Simulation summary

Compound, Symmetry, Method, Result
Na2MgGeO4, No. 7, r2SCAN meta-GGA, mean electron effective mass 0.42 m_e
Ba3HfP3, No. 14, r2SCAN+rVV10, "electrons per atom (filled shells, Ba 5p) 6.0; band centre from the Fermi level (filled shells, Ba 5p) -14.31 eV; electrons per atom (filled shells, Hf 5d) 3.1; electrons per atom (filled shells, P 3p) 4.5; band centre from the Fermi level (filled shells, P 3p) -2.68 eV"